DFT results

formula & symmetry & system & theory & D(E) averaged from about 0.2 eV below to about 0.2 eV above E$_{F}$ [states/eV per atom] & strain energy [meV per atom] & stress along the uniaxial loading direction (positive for tension) [GPa] \\
\hline
ordered Sn$_{0.5}$Ge$_{0.5}$ & Pmna & +2% strain applied along the [010] axis & r2SCAN+D3(BJ) & 0.075 & 3.114 & 1.692 \\